Simulation summary

According to MACE-MPA-0 (machine-learned potential), Ti substituting for Sc in ScCu2Al [Fm-3m] (1 in 8) has a substitutional energy of 0.35 eV.

At the DFT (LDA) level, the (100) surface of Ag5Cu2 [C2/m] (14.2 Å film) (remark: doubtful: it includes the strain energy of another functional's geometry) shows a surface energy per unit area of 1.71 J/m².

At the r2SCAN+SOC level, tetragonal BaSr3Pd [I4mm] (remark: doubtful: it includes the strain energy of another functional's geometry) shows a formation energy per atom of -0.30 eV atom⁻¹.

At the r2SCAN+D3(BJ) level, the (11-20) facet of trigonal ZrPd2O6 [P-31m] (7.6 Å slab) shows a surface energy per unit area of 2.03 J/m².

According to HSE06+D3, a nanosheet of trigonal HgGaTeI [P3m1] (number of layers: 3) (remark: doubtful) has an ionization potential of 4.76 eV.

According to HSE03, Pd2Al [Pnma] has an average DOS within approximately ±0.4 eV of the Fermi level of 0.313 states/eV per atom.

According to DFT-PBEsol, orthorhombic Rb2PdBr2ClI [Amm2] has a S-wave velocity of the polycrystalline material of 1.296 km/s and a Debye temperature from elastic wave velocities of 128.8 K.

At the mBEEF level, the (11-20) surface of BaPdSbO6 [P312] (7.9 Å film) (remark: doubtful: it includes the strain energy of another functional's geometry) shows a surface energy per unit area of 1.07 J/m².

At the DFT-HSE06 level, the (1 0 0) facet of orthorhombic Ni5In [Cmmm] (5.5 Å slab) shows a calculated energy gap of 0.00 eV.

At the DFT-PBEsol level, the (1 1 0) facet of orthorhombic SrNiIn4 [Cmcm] (8.6 Å slab) shows a surface energy per unit area of 0.92 J/m².

At the DFT-PBEsol level, a neutral Hf vacancy in HfTiN2 [I41/amd] (32-atom cell) shows an average DOS within approximately ±0.4 eV of the Fermi level of 0.366 states/eV per atom.

According to DFT-HSE06, the (100) surface of MgGaAs [C2] (14.8 Å film) has a surface energy per unit area of 0.49 J/m².